Calculated properties

A surface Al atom (bonded to 5 O, and to O of the adsorbate; 2.0 Å below the adsorbate-free surface's top heavy atom) beside intact adsorbed MeOH on amorphous Al2O3 with 7.2 OH per nm² (coverage 0.90 per nm²) was studied in r2SCAN+rVV10 (remark: one small patch, and a learned potential made the glass; the surface is metastable, as it has a lower form), where its shortest Al–O bond equals 1.83 angstrom, its longest Al–O bond length equals 2.05 angstrom and its distance from surface Al to the bonded O atom of the adsorbate equals 1.98 angstrom.